Simulation summary

| compound | space group | case | method | lattice parameter along the a axis [Å] | crystal density [g cm⁻³] | mean distance to the closest neighbouring atom [Å] | smallest first-neighbour distance of sulfur [Å] | maximum first-shell bond length around sulfur [Å] | volume change [%] |
|---|---|---|---|---|---|---|---|---|---|
| MgZn₃S₄ | Pm3̄m, cubic | at 2.5 GPa | PBEsol | 5.019 | 4.579 | 2.510 | 2.510 | 2.510 | -2.509 |